First-principles data

At the r2SCAN+D3(BJ) level, a two-dimensional crystal of beta-indium monoselenide (P6_3/mmc) (thickness of 3 layers) shows a harmonic mean of the directional hole effective masses of 3.096 m₀.
At the PBEsol level, monoclinic Mg2GeSiN4 (Pc) shows a harmonic mean of the directional hole effective masses of 1.641 m₀.
According to PBEsol, LuAlO3 (R3c) has a harmonic mean of the directional hole effective masses of 0.866 m₀.
According to PBE, NaLi3Nb4O12 (R3) has a harmonic mean of the directional hole effective masses of 2.391 m₀ and a LiNbO3–NaNbO3 mixing energy (R-3 endmembers as reference) of 6.211 meV atom⁻¹.
At the PBE level, monoclinic Sc2GaAl3N6 (C2/m) shows a harmonic mean of the directional hole effective masses of 0.517 m₀.
According to PBEsol, monoclinic Pb5CdTe6 (C2/m) (remark: doubtful: the gap is so narrow that the bands may be inverted) has a harmonic mean of the directional hole effective masses of 0.199 m₀.
At the r2SCAN level, BaSr3Ca2Mo2O12 (P-4m2) (remark: doubtful) shows a harmonic mean of the directional hole effective masses of 1.644 m₀.
At the LDA level, monoclinic Sn2Ge2S3Te (Pm) shows a harmonic mean of the directional hole effective masses of 0.344 m₀.